First-principles data

O interstitial near the amorphous HfO₂/amorphous In₂O₃ interface (a-In₂O₃ side, 2.3 Å from interface 2, nearest neighbors 1 In and 1 O (q = +2), 3 In (q = -2)) was studied in TASK (remark: one site in one model; a metastable level in HSE06; the glass itself may hold the carrier; the defect moves or rebonds away from this site; not converged with the cell's size; its depth differs with its charge; the same calculation in HSE06 missed its lab check), where its E(0/-1) − E_V, with E_V of amorphous In₂O₃ equals 1.29 eV and its E(-1/-2) − E_V, with E_V of amorphous In₂O₃ equals 1.21 eV.